formula  symmetry  case  method  remark  result
cubic In₂O₃  -  substitutional copper on the indium site, charge +1, spin 3/2, on the In site with 6 O at a mean 2.18 Å, about C1 symmetry, nucleus: Cu with 6 O at 1.99 to 2.08 Å, part of the defect and with the most spin  DD-PBE0 on HSE06 geometries  not checked against measurements; the ground state is unsure  ⁶³Cu quadrupole coupling constant CQ 6.05 MHz
monoclinic ZrO2  P21/c  Cu on Zr's site, charge +2, spin 3/2, about C1 symmetry, nucleus: Cu with 4 O at 1.80 to 1.84 Å, part of the defect, 1.84 Å from the atom with the most spin  PBEsol on HSE06 geometries  not checked against measurements; a lower, rearranged state exists; the ground state is unsure  ⁶³Cu quadrupole coupling constant CQ 66.0 MHz
wurtzite ZnO  P63mc  Cu on Zn's site, charge 0, spin 1/2, about Cs symmetry, nucleus: Cu with 4 O at 1.89 to 2.01 Å, part of the defect and with the most spin  HSE06  not checked against measurements; its structure isn't quite that of the measured centre  ⁶³Cu quadrupole coupling constant CQ -161 MHz; ηQ 0.21
alpha-quartz SiO₂  P3₂21  copper interstitial defect neighboring substitutional boron on the silicon site, charge -1, spin 1/2, about C2 symmetry, nucleus: Cu with 2 O at 2.07 Å and 1 Si at 2.34 Å, part of the defect and with the most spin  PBEsol on HSE06 geometries  not checked against measurements; this charge is never the stable one  ⁶³Cu quadrupole coupling constant CQ -24.8 MHz
sapphire (Al₂O₃)  -  substitutional copper on the aluminum site, charge +1, spin 1/2, about C1 symmetry, nucleus: Cu with 6 O at 1.86 to 1.99 Å, part of the defect and with the most spin  HSE06  not checked against measurements  ⁶³Cu quadrupole coupling constant CQ -55.4 MHz; ηQ 0.48
Si-I  -  copper interstitial defect neighboring a substitutional zinc impurity, charge +1, spin 1, about C3v symmetry, nucleus: Cu with 1 Zn at 2.34 Å and 6 Si at 2.55 to 2.58 Å, part of the defect, 2.58 Å from the atom with the most spin  HSE06  not checked against measurements; the ground state is unsure; probably depends on the cell's size  ⁶³Cu quadrupole coupling constant CQ 0.65 MHz
rutile GeO2  P42/mnm  Cu on Ge's site, charge -1, spin 1, about D2h symmetry, nucleus: Cu with 6 O at 1.94 to 1.96 Å, part of the defect and with the most spin  DD-PBE0 on HSE06 geometries  not checked against measurements  ⁶³Cu quadrupole coupling constant CQ -12.0 MHz
C  Fd-3m  Cu on C's site, charge 0, spin 3/2, about Td symmetry, nucleus: Cu with 4 C at 1.79 Å, part of the defect and with the most spin  PBEsol on HSE06 geometries  not checked against measurements  ⁶³Cu quadrupole coupling constant CQ 0.00 MHz